Within DFT (r2SCAN), monoclinic Rb2WO4 (space group C2/m, monoclinic) is found to have a theoretical density of 4.86 g cm⁻³, a formation energy with respect to competing phases of -122 meV per atom and a cohesive energy Ec of 5.34 eV per atom.
monoclinic HfO2 (space group P21/c) was studied in hybrid DFT (HSE06), where its total (electronic + ionic) dielectric constant equals 17.1. Experimentally, it has a static permittivity of 17 (monoclinic).
Within DFT (r2SCAN), Rb24Pb7SnF48 (space group P-1) is found to have a bulk modulus of 24 GPa.
Within DFT (r2SCAN), the P_i defect in tetragonal CaCu4P2 (space group P42/mnm, tetragonal) is found to have a P binding energy (one added atom) of -1.76 eV, a volume occupied by a single inserted P atom of 31.6 Å³ and a P-induced change in net cell magnetic moment (one atom added) of 0.00 μ_B.